At the PBEsol level, Pt substituting for Li (site 1 of 2) in Li2MgMnF6 [R3] (1 in 8) shows a substitution energy of 8.5 eV.

According to SOGGA, the (1 0 0) ScSeS surface [P$\bar{1}$] (14.9 Å thin film) has a calculated band gap of 0.8 eV.

At the PBEsol level, Al$_4$GaInP$_2$Sb$_4$ [Cm] shows a Vickers hardness (empirical estimate) of 4.827 GPa, a longitudinal speed of sound in a polycrystal of 4.836 km/s, a transverse speed of sound in a polycrystal of 2.706 km/s and an elastic Debye temperature of 300.1 K.

According to mBEEF, neutral interstitial H (H$_\text{i}$) in Ag$_2$PO$_4$ [I4/mmm] (28 atoms per supercell) has a density of states within about 0.4 eV of the Fermi level of 0.336 states/eV per atom.

According to r²SCAN, a neutral In vacancy (12-fold site) in Y3NiIn5 [P31m] (27-atom cell) has a density of states within about 0.4 eV of the Fermi level of 0.412 states/eV per atom.

According to SevenNet-l3i5 (machine-learned potential), Co$_4$IrFe [Pmmm] (remark: not the ground state) has a lowest optical phonon at the zone centre (negative if imaginary) of -140.0 cm⁻¹.

At the SevenNet-0 (machine-learned potential) level, a Pb-on-Ga substitution (PbGa) in GaPd$_4$La [Cmmm] (substituted fraction x = 1/6) shows a substitution energy of 1.2 eV.

According to r2SCAN+rVV10, a neutral I vacancy (VI) in ordered Hf$_{0.5}$Ti$_{0.5}$I$_3$ [P$\bar{3}$1m] (24 atoms per supercell) (remark: doubtful: the cells may differ in a second way, such as a distortion that only some of them made, so their differences needn't come from the stated change) has a density of states within about 0.4 eV of the Fermi level of 0.226 states/eV per atom, a spin polarisation near the Fermi level of 36.10 %, a net spin moment of the cell of 4.972 μB and a largest spin moment on one atom of 1.508 μB.

According to r²SCAN, Ba4FeCuO4F4 [Cmmm] (remark: doubtful) has a spin polarisation near the Fermi level of 66.05 %.

At the HSE06 level, Al$_5$Ni$_2$PtCo$_2$ [P4mm] shows a density of states within about 0.4 eV of the Fermi level of 0.278 states/eV per atom.

According to HSE06, the (1 1 0) CoRuHfSc surface [P4mm] (6.7 Å thin film) has a magnetic moment of 0.2 μB per atom.

According to HSE06, the (1 1 0) In$_2$Ag$_2$Au$_7$ surface [C2/m] (6.2 Å thin film) (remark: doubtful: the cells may differ in a second way, such as a distortion that only some of them made, so their differences needn't come from the stated change) has a density of states within about 0.2 eV of the Fermi level of 0.289 states/eV per atom.

At the HSE06 level, the (0 0 1) W$_2$V surface [I4/mmm] (9.2 Å thin film) (remark: doubtful: it includes the strain energy of another functional's geometry) shows a surface energy of 4.7 J/m².

According to PET-OMat-S (machine-learned potential), the (1 0 0) NiIrSi surface [P4/nmm] (12.2 Å thin film) (remark: doubtful: the cell isn't fully relaxed) has a surface energy of 2.0 J/m².

According to r²SCAN, TiIrGe [P-62c] has a lattice constant a of 6.859 Å and a lattice constant c of 6.827 Å.

At the HSE06 level, the (1 0 0) SnPt$_5$ surface [C2/m] (12.5 Å thin film) shows a density of states within about 0.2 eV of the Fermi level of 0.589 states/eV per atom.

According to HISS, Se substituting for Br in NbBr2I2 [Immm] (1 in 12) has a calculated widest gap near the Fermi level of 1.918 eV, a calculated gap between filled and empty levels of 1.918 eV, a net spin moment of the cell of 1 μB and a largest spin moment on one atom of 0.701 μB.

According to r²SCAN, a Mn-on-Co substitution (MnCo) (next to 8 Co and 4 Ti) in Co$_5$RhTi$_2$ [I4/mmm] (substituted fraction x = 1/20) (remark: doubtful: it includes the strain energy of another functional's geometry) has a substitution energy of -2.8 eV.

According to r²SCAN, a neutral Ca vacancy in CaGaI3 [C2/m] (30-atom cell, from the pure elements) has a formation energy of 4.8 eV.

At the HSE12 level, the (0 0 1) BaTeSe$_2$ surface [C2/c] (10.8 Å thin film) shows a calculated smallest direct gap of 1.603 eV.

According to PBEsol, neutral interstitial Au (Au$_\text{i}$) in Zn$_4$AuCa$_2$Si$_3$ [P$\bar{4}$m2] (30 atoms per supercell) has a density of states within about 0.4 eV of the Fermi level of 0.224 states/eV per atom.

According to r²SCAN, Ag4CuIn [P3m1] has a density of states within about 0.2 eV of the Fermi level of 0.231 states/eV per atom.

At the PBEsol level, YbRu2Ge2 [I4/mmm] shows a lattice constant a of 4.186 Å and a lattice constant c of 9.909 Å. In experiments on it, a = 4.203, c = 9.763 Å (CeAl2Ga2 type).

According to PBEsol+D3, Al substituting for Zn in BaZn2B2O6 [P-1] (1 in 6) has a net spin moment of the cell of 1 μB and a largest spin moment on one atom of 0.369 μB.

According to HSE06, a Se-on-Mg substitution (SeMg) in MgSiO$_3$ post-perovskite (substituted fraction x = 1/6) has a lattice constant a of 2.621 Å, a lattice constant b of 9.625 Å, a lattice constant c of 7.500 Å, a mean distance from the doped site to its 8 nearest neighbours of 2.492 Å and a change in volume per atom of 16.98 %.

According to PBEsol, the (100) surface of NbRh2Zn [I4/mmm] (6.1 Å film) has a density of states within about 0.2 eV of the Fermi level of 1.018 states/eV per atom.

At the HSE12 level, AuZn2Ga [P4/mmm] shows a calculated band gap of 0.0 eV.

At the LDA+SOC level, a 2D sheet of AlSiTe [R$\bar{3}$m] (2-layer-thick film) shows an ionization energy of 4.8 eV.

According to r²SCAN, the (010) surface of Cd4HgSeTe4 [Cm] (4.5 Å film) has an electron affinity of 3.4 eV.

At the HSE06+D3(BJ) level, Pt$_2$TaSe$_5$Te [Cm] (remark: doubtful: it includes the strain energy of another functional's geometry) shows a formation energy of -0.5 eV per atom.

At the r²SCAN level, an Al-on-Ge substitution (AlGe) in GeSi$_6$ [R$\bar{3}$m] (substituted fraction x = 1/8) (remark: doubtful) shows a net spin moment of the cell of 0.481 μB and a largest spin moment on one atom of 0.047 μB.

According to r²SCAN, the (10$\bar{1}$1) Ag$_2$CaLi$_2$P$_2$ surface [R$\bar{3}$m] (3.6 Å thin film) has an electron affinity of 2.9 eV.